{"formula": "Rh7Ir2", "sg": "P-31m", "xc": "PBEsol", "mean atomic volume [Å^3/atom]": 13.6}
{"formula": "InAl3P3As", "sg": "Pm", "xc": "PET-OMat-S (machine-learned potential)", "mean atomic volume [Å^3/atom]": 22.8}
{"formula": "Sn4Pd5Ag3Zr4", "sg": "P-43m", "xc": "HSE06", "mean atomic volume [Å^3/atom]": 18.4}
{"formula": "ordered Hf3.5Ti0.5Ru", "sg": "P1", "xc": "r2SCAN", "mean atomic volume [Å^3/atom]": 19.4}